Computed values

Crystal	Symmetry	System	Functional	Remark	Result
monoclinic gallium(III) oxide	-	Be_Ga defect, Ga site in a shell of 4 O, mean radius 1.84 Å, charge states 0 and -1 with net moments of 1 μB and 0 μB respectively	HISS	such barriers missed their lab check, and real ones can be far lower	classical capture barrier from the configuration-coordinate curves (electron capture at charge 0) 0.54 eV; Marcus capture barrier (electron capture at charge 0) 0.44 eV
α-Al2O3	R-3c	Ga on Al's site next to a vacancy of O, net spin 0 μB at charge +2 and 1 μB at charge +1, in a metastable form at charge +1	r2SCAN	one charge is never the lowest (negative U); such barriers missed their lab check, and real ones can be far lower	classical capture barrier from the configuration-coordinate curves (electron capture at charge +2) 1.77 eV; Marcus capture barrier (electron capture at charge +2) 1.57 eV; classical capture barrier from the configuration-coordinate curves (hole capture at charge +1) 0.25 eV; Marcus capture barrier (hole capture at charge +1) 0.22 eV
4H-silicon carbide	-	F_i-C_Si complex, at a hexagonal (h) Si lattice site, total spin moment 1 μB in the 0 charge state and 0 μB in the -1 charge state, a metastable rather than ground state in the -1 charge state	DD-r2SCAN	one charge is never the lowest (negative U); the pair isn't bound at some charges; from an extrapolated curve; such barriers missed their lab check, and real ones can be far lower	classical capture barrier from the configuration-coordinate curves (hole capture at charge -1) 0.82 eV
zinc-blende gallium arsenide	-	Rh_i defect, spin state with total moment 1 μB for defect charge 0 and 0 μB for defect charge -1	HSE06	one vibration describes it poorly; such barriers missed their lab check, and real ones can be far lower	classical capture barrier from the configuration-coordinate curves (electron capture at charge 0) 0.03 eV; Marcus capture barrier (electron capture at charge 0) 0.01 eV
hexagonal lanthana	P-3m1	vanadium at the La position, spin state with total moment 0 μB for defect charge +2 and 1 μB for defect charge +1	DD-r2SCAN	the host also self-traps holes; such barriers missed their lab check, and real ones can be far lower	classical capture barrier from the configuration-coordinate curves (hole capture at charge +1) 0.37 eV; Marcus capture barrier (hole capture at charge +1) 0.31 eV
monoclinic zirconium dioxide	-	Mg_Zr defect, spin state with total moment 1 μB for defect charge -1 and 0 μB for defect charge -2	HSE06	one charge is never the lowest (negative U); the host also self-traps holes; from an extrapolated curve; such barriers missed their lab check, and real ones can be far lower	classical capture barrier from the configuration-coordinate curves (hole capture at charge -2) 0.00 eV; Marcus capture barrier (hole capture at charge -2) 0.01 eV
monoclinic hafnia	P21/c	Va_O-Sc_Hf complex, O site in a shell of 4 Hf, mean radius 2.20 Å, charge states -1 and -2 with net moments of 0 μB and 1 μB respectively	HSE06	the pair isn't bound at some charges; such barriers missed their lab check, and real ones can be far lower	classical capture barrier from the configuration-coordinate curves (electron capture at charge -1) 0.12 eV
zinc-blende Si0.5Ge0.5	F-43m	Zn_Si defect, chemically ordered alloy, total spin moment of 2 μ_B in the 0 charge state and 1 μ_B in the -1 charge state	HISS	the spin is unsure; the carrier changes its orbital on the way; a real capture probably passes through an excited state; from an extrapolated curve; such barriers missed their lab check, and real ones can be far lower	classical capture barrier from the configuration-coordinate curves (hole capture at charge -1) 0.17 eV
zincite (zinc oxide)	-	Co_Zn defect, spin state with total moment 4 μB for defect charge +1 and 3 μB for defect charge 0	HISS	such barriers missed their lab check, and real ones can be far lower	classical capture barrier from the configuration-coordinate curves (electron capture at charge +1) 0.39 eV; Marcus capture barrier (electron capture at charge +1) 0.37 eV; classical capture barrier from the configuration-coordinate curves (hole capture at charge 0) 0.01 eV; Marcus capture barrier (hole capture at charge 0) 0.01 eV
anatase TiO2	I41/amd	vanadium (V, which isn't a vacancy) on Ti's site, net spin 1 μB at charge 0 and 2 μB at charge -1	HISS	the carrier changes its orbital on the way; the host also self-traps holes; from an extrapolated curve; such barriers missed their lab check, and real ones can be far lower	classical capture barrier from the configuration-coordinate curves (hole capture at charge -1) 1.05 eV
2H-aluminum nitride	-	P_Al defect, spin state with total moment 0 μB for defect charge +2 and 1 μB for defect charge +1	HSE06	one charge is never the lowest (negative U); from an extrapolated curve; such barriers missed their lab check, and real ones can be far lower	classical capture barrier from the configuration-coordinate curves (electron capture at charge +2) 0.08 eV; Marcus capture barrier (electron capture at charge +2) 0.11 eV; Marcus capture barrier (hole capture at charge +1) 1.31 eV
diamond-cubic germanium	Fd-3m	N_Ge-B_Ge complex, spin state with total moment 0 μB for defect charge 0 and 1 μB for defect charge -1	DD-r2SCAN	the pair isn't bound at some charges; from an extrapolated curve; such barriers missed their lab check, and real ones can be far lower	classical capture barrier from the configuration-coordinate curves (hole capture at charge -1) 0.39 eV
IGZO (InGaZnO4)	P2/m	F_i-F_i complex, no cation disorder, net spin moment 0 μB in charge state 0 and 1 μB in charge state -1, charge state 0 being a metastable configuration	DD-r2SCAN	a lower electronic state was found; it has rearranged away from the named sites; one charge is never the lowest (negative U); one vibration describes it poorly; such barriers missed their lab check, and real ones can be far lower	classical capture barrier from the configuration-coordinate curves (hole capture at charge -1) 0.42 eV
diamond cubic silicon	-	Cr_i-Zn_Si complex, spin state with total moment 3 μB for defect charge +1 and 4 μB for defect charge 0	r2SCAN	from an extrapolated curve; such barriers missed their lab check, and real ones can be far lower	classical capture barrier from the configuration-coordinate curves (electron capture at charge +1) 0.82 eV; classical capture barrier from the configuration-coordinate curves (hole capture at charge 0) 0.23 eV
hafnium silicate (HfSiO4)	I41/amd	Fe_Hf defect, spin magnetic moments of 7 and 6 μB in charge states +1 and 0, respectively, metastable in charge state 0	HISS	from an extrapolated curve; such barriers missed their lab check, and real ones can be far lower	classical capture barrier from the configuration-coordinate curves (hole capture at charge 0) 0.06 eV; Marcus capture barrier (hole capture at charge 0) 0.06 eV
α-quartz silica	P3221	Sn_Si-F_O complex, spin magnetic moments of 1 and 0 μB in charge states 0 and -1, respectively, metastable in charge state -1	DD-r2SCAN	it has rearranged away from the named sites; such barriers missed their lab check, and real ones can be far lower	classical capture barrier from the configuration-coordinate curves (electron capture at charge 0) 1.99 eV; Marcus capture barrier (electron capture at charge 0) 1.41 eV